With r2SCAN+rVV10, we obtain for Ba2Bi2Ca (Cmc2_1, #36) a mean Bader charge (Ba) of 1.28 e, a mean Bader charge (Ca) of 1.34 e and a mean Bader charge (Bi) of -1.95 e.
Calculations on AsPd4Sb (Cmc2_1, #36) with r2SCAN meta-GGA yield a mean Bader charge (Pd) of -0.16 e, a mean Bader charge (Sb) of 0.54 e and a mean Bader charge (As) of 0.09 e.
With r2SCAN+rVV10, we obtain for BaAgP (I41md) a mean Bader charge (Ba) of 1.33 e, a mean Bader charge (Ag) of -0.16 e and a mean Bader charge (P) of -1.17 e.
With r2SCAN meta-GGA, we obtain for B2GaNi5Sc2 (P4/mbm, #127) a mean Bader charge (Sc) of 1.58 e, a mean Bader charge (Ni) of -0.44 e, a mean Bader charge (Ga) of 0.08 e and a mean Bader charge (B) of -0.51 e.
With r2SCAN meta-GGA, we obtain for F6SnTi (C2/m, #12) a mean Bader charge (Ti) of 2.55 e, a mean Bader charge (Sn) of 1.76 e and a mean Bader charge (F) of -0.72 e.
With r2SCAN meta-GGA, we obtain for AuCSbSc4 (Cmcm, #63) a mean Bader charge (Sc) of 1.59 e, a mean Bader charge (Au) of -2.27 e, a mean Bader charge (C) of -2.23 e and a mean Bader charge (Sb) of -1.87 e.
Calculations on MgZn3 (Pmmn, #59) with r2SCAN meta-GGA yield a mean Bader charge (Mg) of 1.57 e and a mean Bader charge (Zn) of -0.52 e.
Calculations on FeMo3V3 (P2_1/m, #11) with r2SCAN meta-GGA yield a mean Bader charge (V) of 0.58 e, a mean Bader charge (Mo) of -0.36 e and a mean Bader charge (Fe) of -0.67 e.
With r2SCAN meta-GGA, we obtain for Ni2Rh5Y2Zn (P4/mbm, #127) a mean Bader charge (Y) of 1.72 e, a mean Bader charge (Ni) of -0.22 e, a mean Bader charge (Rh) of -0.64 e and a mean Bader charge (Zn) of 0.23 e.
With r2SCAN meta-GGA, we obtain for Ir2Ru (I4/mmm, #139) a mean Bader charge (Ru) of 0.30 e and a mean Bader charge (Ir) of -0.15 e.
Calculations on AgBaF7Fe (Cc, #9) with r2SCAN+U yield a mean Bader charge (Ag) of 1.26 e, a mean Bader charge (Ba) of 1.78 e, a mean Bader charge (Fe) of 2.14 e and a mean Bader charge (F) of -0.74 e.
Calculations on Ca3Sn4Te8 (C2/m, #12) with r2SCAN+rVV10 yield a mean Bader charge (Ca) of 1.46 e, a mean Bader charge (Sn) of 0.77 e and a mean Bader charge (Te) of -0.93 e.
Calculations on Ca3Mn2O7 (Cmc21) with r2SCAN+U yield a mean Bader charge (Ca) of 1.59 e, a mean Bader charge (Mn) of 2.01 e and a mean Bader charge (O) of -1.26 e.
With r2SCAN meta-GGA, we obtain for C3Ga3Nb4Ti2 (C2/c, #15) a mean Bader charge (Ti) of 1.49 e, a mean Bader charge (Nb) of 1.29 e, a mean Bader charge (Ga) of -0.78 e and a mean Bader charge (C) of -1.93 e.
Calculations on RuSeTe (Fdd2, #43) with r2SCAN meta-GGA yield a mean Bader charge (Ru) of 0.18 e, a mean Bader charge (Te) of 0.09 e and a mean Bader charge (Se) of -0.27 e.
With r2SCAN meta-GGA, we obtain for BFeTa (P-62m, #189) a mean Bader charge (Ta) of 1.42 e, a mean Bader charge (Fe) of -0.15 e and a mean Bader charge (B) of -1.27 e.